Computed values

| Crystal | System | Theory | Remark | Shortest bond from adsorbate C to surface Zn [Å] | Shortest bond from adsorbate C to surface O [Å] | Largest change in C-C bond length on adsorption [Å] | Largest change in C-H bond length on adsorption [Å] |
|---|---|---|---|---|---|---|---|
| C2H4 adsorbed on the hydroxylated (0001) surface of wurtzite ZnO with 5.6 bridging OH per nm² | molecular adsorbate, areal density 0.92 nm⁻² | r2SCAN+rVV10 | the slab has an unscreened polarization field; a bond of the surface opens | 2.01 | 1.45 | 0.194 | 0.016 |